Calculated properties

With PBE, we obtain for LuZrPtAu3 (Cm, #8) a cell volume per atom of 19.3 Å³ per atom.